Simulation summary

| compound | symmetry | case | method | result |
|---|---|---|---|---|
| HfZrO4 | - | sheet | GGA-PBEsol | theoretical E_g^dir 4.699 eV |
| rhombohedral Li2CuAlAs2 | R3m | at 2.5 gigapascals | PET-OMat-S (machine-learned potential) | volume 16.5 Å³/atom |
| InGaAl2O6 | R3 | -0.8% biaxial strain in the (0001) plane | GGA-PBE | theoretical E_g^dir 3.238 eV |
| monoclinic ordered Sn0.5Ge0.25Si0.25O2 | C2/m | - | rigid-ion Morse (force field) | shear modulus (VRH average) 130.0 GPa; Young's modulus E in the Hill approximation 333.0 GPa; Poisson's ratio from the Hill-averaged bulk and shear moduli 0.281; polycrystalline longitudinal elastic wave velocity v_l 8.276 km/s; polycrystalline shear wave velocity 4.569 km/s; elastic-constant Debye temperature T_D 695.3 K |